DFT results

[RPBE] Al3Zr in I4/mmm, interstitial C next to a vacancy of Al, vacancy on the 4d Al site, in a hole beside the vacant site, D023 structure (remark: not checked against measurements): formation energy relative to that of C's most stable site (extreme Al-rich limit, where a native defect costs no energy) = 1.84 eV, formation energy relative to that of C's most stable site (extreme Zr-rich limit, where a native defect costs no energy) = 0.99 eV, formation energy relative to that of C's most stable site (chemical potentials midway between their two extremes) = 1.40 eV